First-principles data

Crystal & System & Theory & Remark & log10 k_des (s⁻¹) at 200 °C & log10 k_des (s⁻¹) at 300 °C & log10 k_des (s⁻¹) at 400 °C \\
\hline
Al(Me-amd)(CH3)2 adsorbed on Al-terminated NiAl(100) & Me-amd: N,N'-dimethylacetamidinate & detailed balance with unit sticking on r2SCAN+rVV10//rev-vdW-DF2 & the same calculation in rev-vdW-DF2 missed its lab check on binding energies; some starts fell apart, so it may be short-lived & -13.2 & -7.0 & -2.8 \\
cyclo[CH2CH2CH2CH2CH2] adsorbed on Ir(100) & - & detailed balance with unit sticking on optB88-vdW//rev-vdW-DF2 & the same calculation in rev-vdW-DF2 missed its lab check on binding energies & 8.0 & 9.4 & 10.4 \\
cyclo[CH2CH2CH2CH2CH2CH2CH2CH2] adsorbed on the mixed Al/Cu termination of θ-CuAl2(101) & - & detailed balance with unit sticking on rev-vdW-DF2 & this method missed its lab check on binding energies & 11.4 & 12.2 & 12.7 \\
Co(iPr-dad)2 adsorbed on Co/Si-terminated CoSi2(110) & iPr-dad: 1,4-diisopropyl-1,4-diazabutadiene & detailed balance with unit sticking on rev-vdW-DF2 & this method missed its lab check on binding energies & 3.9 & 6.8 & 8.8 \\
cyclo[CH2CH2CH2CH2CH2] adsorbed on Si/Ti-terminated C54-TiSi2(131) (axes a < b < c) & - & detailed balance with unit sticking on optB88-vdW//rev-vdW-DF2 & the same calculation in rev-vdW-DF2 missed its lab check on binding energies & 8.5 & 9.9 & 10.8 \\
AlCpCl2 adsorbed on Al/Ru-terminated RuAl(110) & - & detailed balance with unit sticking on optB88-vdW//rev-vdW-DF2 & the same calculation in rev-vdW-DF2 missed its lab check on binding energies; an adsorbate's ring lies on the surface, and has nearly left its metal & -16.2 & -10.1 & -5.8 \\
AlH3(N(CH3)3) adsorbed on Al-terminated Ni2Al3(10-11) & - & detailed balance with unit sticking on RPBE//rev-vdW-DF2 & the same calculation in rev-vdW-DF2 missed its lab check on binding energies & 5.1 & 7.3 & 8.8 \\
Al(Me-amd)I2 adsorbed on Al/Cu-terminated η2-CuAl(001) (axes b < c < a) & Me-amd: N,N'-dimethylacetamidinate & detailed balance with unit sticking on r2SCAN+rVV10//rev-vdW-DF2 & the same calculation in rev-vdW-DF2 missed its lab check on binding energies & -7.2 & -2.2 & 1.3 \\
CH3CHCH2 adsorbed on Al-terminated D023-ZrAl3(110) & - & detailed balance with unit sticking on r2SCAN+rVV10//rev-vdW-DF2 & the same calculation in rev-vdW-DF2 missed its lab check on binding energies & 7.6 & 9.2 & 10.4 \\
Pt(CH3)2(cod) adsorbed on Pt(111) & cod: 1,5-cyclooctadiene & detailed balance with unit sticking on r2SCAN+rVV10//rev-vdW-DF2 & the same calculation in rev-vdW-DF2 missed its lab check on binding energies & -9.4 & -4.5 & -1.0 \\
c-CH(CH3)CH2CH2CH2CH2/Rh(100) & - & detailed balance with unit sticking on rev-vdW-DF2 & this method missed its lab check on binding energies & 8.2 & 9.6 & 10.6 \\
MoBr3 adsorbed on Si-terminated hexagonal MoSi2(10-11) & - & detailed balance with unit sticking on optB88-vdW//rev-vdW-DF2 & the same calculation in rev-vdW-DF2 missed its lab check on binding energies; the surface itself rearranges; some starts fell apart, so it may be short-lived & -22.8 & -15.6 & -10.5 \\
Mo(PhEt)2 adsorbed on Mo(111) & PhEt: ethylbenzene & detailed balance with unit sticking on optB88-vdW//rev-vdW-DF2 & the same calculation in rev-vdW-DF2 missed its lab check on binding energies; an adsorbate's ring lies on the surface, and has nearly left its metal; some starts fell apart, so it may be short-lived & -10.7 & -5.7 & -2.2 \\
CH3NCHC(CH2)OH(ads) on the mixed Ni–Si termination of NiSi(010) (unit cell edges b < a < c) & - & detailed balance with unit sticking on rev-vdW-DF2 & this method missed its lab check on binding energies & -9.3 & -4.3 & -0.8 \\